Task: estimate the ωB97X-D3(BJ) result for gaseous SbCl4⁻ (singlet, anion of: antimony tetrachloride).
Answer: shortest center-to-ligand Sb-Cl distance 2.356 Å, longest Sb–Cl distance from the central atom to a ligand 2.549 Å, smallest angle subtended at antimony by two bonded chlorine atoms 89 ° and widest Cl–Sb–Cl angle 177 °

Q: What does PBE0-D3(BJ) give for gaseous SbCl3(py) (py: pyridine)?
A: The shortest Sb-Cl distance, centre to ligand is 2.351 Å, the longest center-to-ligand Sb-Cl distance is 2.389 Å, the coordination bond length Sb-N, central atom to ligand is 2.638 Å, the intrinsic atomic orbital charge on the central Sb is 1.07 e and the Bader charge of the central Sb atom is 1.64 e.